Calculated properties

- Si₂H₆* → SiH₃SiH₂* + H* on the Si-terminated CoSi₂(111) surface with 3.4 acac/nm² preadsorbed, 1.49 nm² cell, acac: acetylacetonate: harmonic transition-state theory on rev-vdW-DF2 (remark: this method missed its lab check on clean surfaces' barriers; the layer has a lower arrangement that the search missed; the surface itself rearranges; the layer rearranges into a higher form than its reference, and a lower one may exist) lg(k_fwd/s⁻¹) at 200 °C 0.5, lg(k_fwd/s⁻¹) at 300 °C 2.2, lg(k_fwd/s⁻¹) at 400 °C 3.4, log10 γ (reaction probability per gas-phase collision with the surface, no blocking by the layer, 300 °C) -10.7
- the reaction (CH3)2NNH2* → N(CH3)2* + NH2* on Ru(0001) precovered with 9.8 CO per nm², 1.02 nm² cell: rev-vdW-DF2 (remark: this method missed its lab check on clean surfaces' barriers; the layer rearranges into a higher form than its reference, and a lower one may exist; any barrier to entering the layer is left out) Ea,app (from the gas-phase reactant) -0.45 eV
- gas-phase reaction Sn(CH₃)₄ + PH₃ → Sn(CH₃)₃(PH₂) + CH₄: PW6B95-D3(BJ)//ωB97X-D3(BJ) (remark: the same calculation in ωB97M-V missed its lab check on activation energies) ΔH‡ (298 K, singlet path, vs. separated reactants) 221.7 kJ mol⁻¹
- amorphous In-Zn oxide (In:Zn = 2:1), In atom (bonded to 5 O; 3.67 Å from the defect) at an O vacancy holding one H (charge +1; as H on metal; the missing O was bonded to 2 In and 2 Zn; nearest metals Zn at 1.8 Å, Zn at 2.0 Å, In at 2.1 Å, In at 3.0 Å and In at 3.7 Å): LAK on r2SCAN geometries (remark: such values missed their lab check, which had only other elements; a learned potential made the glass; includes a lasting rearrangement of the glass) ¹¹⁵In quadrupolar coupling constant C_Q 163 MHz
- gaseous SiH2Br, name: bromosilyl radical: binary-encounter-Bethe (BEB) theory on G0W0 levels//ωB97X-D3(BJ) (remark: this method missed its lab check) maximum total electron-impact ionization cross section 8.74 Å²
- amorphous multicomponent oxide with In, Ga and Zn cations in a mole ratio of 1:4:1, O atom (neighbours Ga at 1.84 Å (which has 4 O), Zn at 2.04 Å (5 O), Ga at 2.18 Å (5 O), In at 2.27 Å (6 O)), defect-free, melt-quenched sample 5, broadened by 1 eV, energy scale aligned to the experimental peak of ZnO: r2SCAN with half a core hole (remark: not checked against measurements; a learned potential made the glass) X-ray absorption cross-section σ at O K-edge peak 1 of 2 0.91 Mb, maximum cross-section σ_max of O K-edge absorption peak 2 of 2 1.27 Mb
- adsorbed H atom on the (211) surface of Ir precovered with 1.6 CF3C(O)CHC(O)CF3 per nm², 1.82 nm² cell, hfac: hexafluoroacetylacetonate: optB88-vdW//rev-vdW-DF2 (remark: the same calculation in rev-vdW-DF2 missed its lab check on clean surfaces; the clean surface's cell may differ in width) change in adsorption energy relative to the clean surface (positive = weaker binding) 0.03 eV
- monoclinic gallium(III) oxide, Fe dopant on a Ga site, charge -1, spin 2, on the Ga site with 6 O at a mean 2.00 Å, about Cs symmetry, nucleus: Ga with 4 O at 1.81 to 1.87 Å, 3.34 Å from the atom with the most spin, mean of 2 alike: hybrid DFT (HSE06) (remark: the isotropic part lacks core polarization) gallium-69 hyperfine parameter along the principal axis of weakest coupling 8.11 MHz, ⁶⁹Ga A-tensor eigenvalue of intermediate magnitude 8.70 MHz, gallium-69 hyperfine parameter along the principal axis of strongest coupling 10.2 MHz
- isolated Sb adatom at the B-type step (triangular microfacet) on Pd(111): transition-state theory on r2SCAN+rVV10 with PBEsol's prefactor (remark: this method missed its lab check on barriers; the program warned about an electronic state; the slab's magnetism may be an artefact) Γ_hop per path for step descent at 25 °C 0.027 s⁻¹, Γ_hop per path for step descent at 100 °C 17 s⁻¹, Γ_hop per path for step descent at 250 °C 26000 s⁻¹, Γ_hop per path for step descent at 400 °C 1.5e+06 s⁻¹
- palladium monosilicide (PdSi) (No. 62), self-supporting film (orientation (010), thickness 0.86 nm), 5 atomic layers thick, [100] transport direction, T = 300 K: PBEsol + non-self-consistent spin-orbit coupling on rescaled r2SCAN geometries (remark: not checked against measurements) G_ball/W 5.25 G₀/nm, Sharvin conductance per unit cross section GSh/A 0.474 ×10¹⁵ S/m², ratio of ballistic conductance per cross-sectional area to that of the bulk 0.789, conductivity normalised by its bulk value at the same constant τ 0.376
- oxygen vacancy (V_O) close to the interface of arsenic-terminated In₀.₅Ga₀.₅As(001) with Al₂O₃, 1.3 Å into the amorphous Al2O3 from interface 2, the lower As-terminated (001) face of In0.5Ga0.5As against Al2O3, at a site bonded to 3 Al: HISS (remark: one site in one model; includes a wider rearrangement of the stack; not converged with the cell's size; a lower structure may be missing; the same calculation in HSE06 missed its lab check) effective Hubbard correlation energy U of the defect at charge +1 -1.61 eV
- CH₃CHCH(ads) → CH₃CCH(ads) + H(ads) on Si-terminated Mo₅Si₃(110): optB88-vdW//rev-vdW-DF2 (remark: not checked against measurements) reaction energy E_rxn, non-interacting separate adsorbates -0.39 eV
- Al3Sc (Pm-3m), Mo on Sc's site at the antiphase boundary on (111), with a shift of 1/2[1-10], relative to its site in the bulk: RPBE on rescaled r2SCAN geometries (VASP) (remark: not checked against measurements; the reference site may not be converged) site energy ΔE with a coordination shell of 11 Al and 1 Sc, 1.2 Å from the central plane of the planar defect -0.720 eV, relative energy of the site adjacent to 12 aluminum atoms at a distance of 3.5 Å from the middle of the fault -0.163 eV
- dissociation of adsorbed SiCl₂N(CH₃)₂ to adsorbed SiClN(CH₃)₂ and Cl on Sc/Si-terminated ScSi(010) (unit cell with c < a < b): harmonic transition-state theory on optB88-vdW//rev-vdW-DF2 (remark: the same calculation in rev-vdW-DF2 missed its lab check on barriers; the saddle has no imaginary mode on a rigid slab) lg(k_fwd/s⁻¹) at 200 °C 12.4, lg(k_fwd/s⁻¹) at 300 °C 12.4, lg(k_fwd/s⁻¹) at 400 °C 12.4, log10 kb (s⁻¹ per site, unit coverages) at 300 °C 7.6
- C-type yttria, Hf–Ca complex (Hf_Y–Ca_Y), charge +1, spin 1/2, on the Y site with 6 O at a mean 2.28 Å and the Y site with 6 O at a mean 2.28 Å, about C1 symmetry, nucleus: Ca with 6 O at 2.34 to 2.51 Å, part of the defect, 2.51 Å from the atom with the most spin: r2SCAN on HSE06 geometries (remark: the isotropic part lacks core polarization) isotropic ⁴³Ca hyperfine coupling a 1.10 MHz, anisotropic ⁴³Ca hyperfine constant b (A∥ = a + 2b) -0.41 MHz
- α-Al2O3 (R-3c), Ca on Al's site next to Ga on Al's site, charge 0, spin 1/2, about C1 symmetry, nucleus: Al with 6 O at 1.81 to 2.03 Å, 2.0 Å from the atom with the most spin: hybrid DFT (HSE06) (remark: the isotropic part lacks core polarization) ²⁷Al principal hyperfine constant Aii (smallest in magnitude) -13.4 MHz, intermediate-magnitude principal value of the ²⁷Al hyperfine tensor -14.4 MHz, largest-magnitude principal value of the ²⁷Al hyperfine tensor -15.6 MHz